DFT results

When Mo(CO)6 adsorbed on a full inhibitor layer of acetylacetone (enol) (bound by Hacac → C5H7O2* + ½ H2; 2.7 per nm²) on W(110) (clean surface) (1.48 nm² cell, gas at 10 Pa) is calculated with transition-state theory on r2SCAN+rVV10 (remark: not checked against measurements; with estimated vibrations), the log10 of the equilibrium fractional coverage of the molecular (non-dissociated) precursor state at 250 °C, ignoring its reactions is -9.2.
When the reaction Zr(NH3)* + NH3(g) → Zr(NH3)2* at the added Zr atom (originally bonded to 6 F) on β-ZrF4(100) with one added ZrF4 unit (1.54 nm² cell) is calculated with RPBE//r2SCAN+rVV10 (remark: not checked against measurements), the reaction energy ΔE for taking up the ligand is -0.81 eV.
When a shorted capacitor of tetragonal (P4mm) PbTiO3 (001) between Rh-ended RhAl(001) electrodes (17 cation planes thick, ending in TiO2, CsCl-type RhAl strained to fit the film, abrupt single-domain model, planes counted from the interface that the polarization points away from) is calculated with r2SCAN+rVV10 (remark: not checked against measurements; the electrode is strained by up to 7.8%), the layer-resolved density of states at E<sub>F</sub> for cation layer 7 is 1e-05 per eV per cation, the layer-resolved density of states at E<sub>F</sub> for cation layer 8 is 1.1e-05 per eV per cation, the layer-resolved density of states at E<sub>F</sub> for cation layer 9 is 5.1e-05 per eV per cation, the layer-resolved density of states at E<sub>F</sub> for cation layer 10 is 9.9e-05 per eV per cation, the layer-resolved density of states at E<sub>F</sub> for cation layer 11 is 0.0039 per eV per cation and the layer-resolved density of states at E<sub>F</sub> for cation layer 12 is 0.00087 per eV per cation.
When a Hf atom (in Cl2Hf; bonded to 2 Cl, and to 2 O of the surface) of the adsorbed product of the step O-H* + O-HfCl3* → (O)2HfCl2* + HCl (earlier: HfCl4 binds at O-H and loses Cl as HCl) on amorphous SiO<sub>2</sub> with a surface OH density of 4.1 nm⁻² (coverage 0.69 per nm²) is calculated with r2SCAN on r2SCAN+rVV10 geometries (remark: one small patch, and a learned potential made the glass; the surface is metastable, as it has a lower form; the product may have lower forms), the net Bader charge of the hafnium atom in the ground state is 2.48 e, the Bader charge on Hf in the core-hole state, including the charge of the hole is 2.57 e and the Bader electrons gained by the adsorbate upon core-hole creation (overestimates the charge transfer) is 0.42.